Task: estimate the HSE06 result for Nb4NiAs [P4/mcc] (remark: doubtful: it includes the strain energy of another functional's geometry).
Answer: formation enthalpy -0.35 eV atom⁻¹

Q: What does PET-MAD-S 1.6 (machine-learned potential) give for MgBePb2As4 [I-4]?
A: The formation enthalpy is -0.17 eV atom⁻¹.

Task: estimate the HSE06 result for Ba4SbTe2Cl [I4/mmm].
Answer: formation enthalpy -1.93 eV atom⁻¹

Task: estimate the PBEsol result for Ni6Cu5Al [Immm].
Answer: formation enthalpy -0.11 eV atom⁻¹

Task: estimate the PET-MAD-S 1.6 (machine-learned potential) result for ordered Hf0.6Ti0.4SSe [Cm] (remark: doubtful: it includes the strain energy of another functional's geometry).
Answer: formation enthalpy -1.56 eV atom⁻¹

Task: estimate the r2SCAN result for Hf3ZrMo2Si4 [Amm2].
Answer: formation enthalpy -0.82 eV atom⁻¹

Task: estimate the r2SCAN result for Sc5RhAg4 [P4/mmm].
Answer: formation enthalpy -0.44 eV atom⁻¹

Q: What does PBEsol give for Ba2CN2Br2 [C2/m]?
A: The formation enthalpy is -1.56 eV atom⁻¹.

Q: What does vdW-DF3-opt2 give for Hg7Se2Te5 [Cm]?
A: The formation enthalpy is -0.08 eV atom⁻¹.

Q: What does LDA give for ordered Sc2Hf1.5Zr1.5Co2 [P-1] (remark: doubtful: it includes the strain energy of another functional's geometry)?
A: The formation enthalpy is -0.25 eV atom⁻¹.

Task: estimate the r2SCAN result for CaGe4O9 [C2].
Answer: formation enthalpy -2.09 eV atom⁻¹

Q: What does r2SCAN-L give for Hf2AsP [P63/mmc] (remark: doubtful: it includes the strain energy of another functional's geometry)?
A: The formation enthalpy is -1.25 eV atom⁻¹.

Q: What does PBEsol give for Mo3N2 [R-3m]?
A: The formation enthalpy is -0.51 eV atom⁻¹.

Q: What does HSE06+D3(BJ) give for W2S3Te [C2/m] (remark: doubtful: it includes the strain energy of another functional's geometry)?
A: The formation enthalpy is -0.73 eV atom⁻¹.

Task: estimate the r2SCAN result for SrMg2Zn2 [I4/mmm].
Answer: formation enthalpy -0.18 eV atom⁻¹

Q: What does PET-OMat-S (machine-learned potential) give for Pd2AuSn4 [C2/m]?
A: The formation enthalpy is -0.34 eV atom⁻¹.

Task: estimate the LDA result for Ni3Sb [Pm-3m] (remark: doubtful: it includes the strain energy of another functional's geometry).
Answer: formation enthalpy -0.17 eV atom⁻¹
Experiment gives Ni3Sb (δ, Pmmn) a formation enthalpy of -75.3 kJ/mol, or -0.195 eV/atom.

Q: What does PBEsol give for Ta2NbW9 [Immm]?
A: The formation enthalpy is -0.08 eV atom⁻¹.

Task: estimate the SevenNet-l3i5 (machine-learned potential) result for La3Ag2NiSn3 [P-62m].
Answer: formation enthalpy -0.59 eV atom⁻¹

Q: What does MACE-MPA-0 (machine-learned potential) give for La2RhNiB2N2 [P-4m2]?
A: The formation enthalpy is -1.11 eV atom⁻¹.

Q: What does PBEsol give for ordered Zn0.125Cd0.875S0.25Se0.5Te0.25 [Imm2]?
A: The formation enthalpy is -0.50 eV atom⁻¹.

Task: estimate the PBEsol result for Ta4GaTe3SeS4 [R3m].
Answer: formation enthalpy -0.77 eV atom⁻¹

Q: What does SOGGA give for Zr6CN2 [P-31m] (remark: doubtful: it includes the strain energy of another functional's geometry)?
A: The formation enthalpy is -1.11 eV atom⁻¹.

Q: What does rev-vdW-DF2 give for SrPd2ZnAl [I-4m2] (remark: doubtful: it includes the strain energy of another functional's geometry)?
A: The formation enthalpy is -0.61 eV atom⁻¹.

Q: What does PBEsol give for SnGe5Se12 [C2]?
A: The formation enthalpy is -0.24 eV atom⁻¹.

Task: estimate the MACE-MPA-0 (machine-learned potential) result for TiVZn4 [P4/mmm].
Answer: formation enthalpy -0.07 eV atom⁻¹

Task: estimate the r2SCAN result for Ta4V4FeCo3 [P422].
Answer: formation enthalpy -0.02 eV atom⁻¹

Q: What does HSE06 give for Ra2Si [Fm-3m] (remark: doubtful: it includes the strain energy of another functional's geometry)?
A: The formation enthalpy is -0.18 eV atom⁻¹.

Task: estimate the r2SCAN result for SrPdIn2Ga2 [Cmc21].
Answer: formation enthalpy -0.49 eV atom⁻¹

Task: estimate the LDA result for Zr6TeSe5 [P-62m] (remark: doubtful: it includes the strain energy of another functional's geometry).
Answer: formation enthalpy -1.33 eV atom⁻¹

Task: estimate the AM05 result for Sc2Pd2Ge [C2/c] (remark: doubtful: it includes the strain energy of another functional's geometry).
Answer: formation enthalpy -0.90 eV atom⁻¹

Q: What does LDA give for ZnMoN2 [P63/mmc] (remark: doubtful: it includes the strain energy of another functional's geometry)?
A: The formation enthalpy is -0.64 eV atom⁻¹.